[r2SCAN on HSE06 geometries] diamond-cubic Ge (Fd-3m), Ru on Ge's site, at the measured lattice, charge -1, spin 1/2, about C3v symmetry, nucleus: Ru with 4 Ge at 2.34 to 2.37 Å, part of the defect and with the most spin (remark: transition-metal guests' couplings missed their lab check; sensitive to the k-mesh; rough, as it's sensitive to the k-mesh; the orbital term is left out, and may be large): isotropic ¹⁰¹Ru hyperfine coupling a = 16.1 MHz, axial ¹⁰¹Ru hyperfine coupling b (A∥ = a + 2b) = -20.5 MHz
[PBEsol on HSE06 geometries] alpha-Al2O3 (R-3c), Ru on Al's site, charge +2, spin 3/2, about C3 symmetry, nucleus: Ru with 6 O at 1.89 to 1.96 Å, part of the defect and with the most spin (remark: transition-metal guests' couplings missed their lab check; the orbital term is left out, and may be large): isotropic ¹⁰¹Ru hyperfine coupling a = 45.3 MHz, axial ¹⁰¹Ru hyperfine coupling b (A∥ = a + 2b) = -0.34 MHz
[HSE06] wurtzite aluminum nitride, Ru-on-Al substitution, charge -2, spin 3/2, about C3v symmetry, nucleus: Ru with 4 N at 2.16 to 2.21 Å, part of the defect and with the most spin (remark: transition-metal guests' couplings missed their lab check; the orbital term is left out, and may be large): isotropic ¹⁰¹Ru hyperfine coupling a = 49.6 MHz, axial ¹⁰¹Ru hyperfine coupling b (A∥ = a + 2b) = -2.85 MHz
[r2SCAN on HSE06 geometries] antiferrodistortive STO, Ru-on-Ti substitution, charge +1, spin 3/2, about C1 symmetry, nucleus: Ru with 6 O at 1.90 to 1.96 Å, part of the defect and with the most spin (remark: transition-metal guests' couplings missed their lab check; some of the distortion may be the host's own; the orbital term is left out, and may be large): isotropic ¹⁰¹Ru hyperfine coupling a = 64.5 MHz, axial ¹⁰¹Ru hyperfine coupling b (A∥ = a + 2b) = 0.08 MHz